Q: What does DFT-r2SCAN give for ZrSi6 [Pmma]?
A: The V/N is 18 Å³ per atom.

Q: What does r2SCAN+U give for Mg$_3$NiFe$_2$Sc$_2$Mo$_4$O$_{16}$ [P2/m]?
A: The calculated minimum direct band gap is 1.87 eV.

Q: What does r2SCAN+U+rVV10 give for Co$_2$Sb$_2$O$_5$ [P1]?
A: The magnetic moment per atom is 0.0 μB/atom.

Q: What does DFT-HSE06 give for Sr$_3$La$_3$Al$_3$Ti$_2$ReO$_{18}$ [Cm]?
A: The magnetic moment per atom is 0.0 μB/atom.

Task: estimate the r2SCAN+rVV10 result for SnSi$_2$S$_6$ [Ibam] (ISPIN = 1).
Answer: calculated VBM–CBM gap 2.5 eV

Q: What does r2SCAN+rVV10 give for VCu$_2$Bi [P4/mmm]?
A: The calculated VBM–CBM gap is 0.0 eV.

Task: estimate the DFT-r2SCAN result for Zr2FePd [Fm-3m].
Answer: V/N 18 Å³ per atom

Q: What does DFT-r2SCAN give for Zr$_4$NiSi$_4$ [C2/m]?
A: The compression modulus is 157 GPa.